Simulation summary

Task: estimate the r2SCAN+D3(BJ) result for a two-dimensional structure of Se2 Te1 (C2/m) (2-layer stack).
Answer: electron affinity (EA) 4.01 eV

Task: estimate the TM result for the (110) As1 In2 Sb1 surface (Pmc21) (11.6 Å slab).
Answer: electron affinity (EA) 4.02 eV

Q: What does WC give for the (100) Ag2 Ge1 Mg1 Te4 surface (I-42m) (6.3 Å slab)?
A: The electron affinity (EA) is 3.98 eV.

Task: estimate the DFT (LDA) result for the (001) Se4 Ti5 surface (I4/m) (3.4 Å slab).
Answer: electron affinity (EA) 3.80 eV

Task: estimate the MS1 result for a two-dimensional structure of Ge4 Se5 Sn4 Te3 (Pm) (2-layer stack) (remark: doubtful).
Answer: electron affinity (EA) 3.77 eV

Task: estimate the DFT-r2SCAN result for a two-dimensional structure of In4 S1 Te3 (remark: doubtful).
Answer: electron affinity (EA) 4.29 eV

Task: estimate the HISS+SOC result for the (010) fergusonite LuNbO4 surface (C2/c) (10.8 Å slab).
Answer: electron affinity (EA) 3.08 eV

Task: estimate the vdW-DF2 result for Te at the Se position in a sheet of I2 Mg2 Se1 (1-in-7 replacement).
Answer: electron affinity (EA) 3.91 eV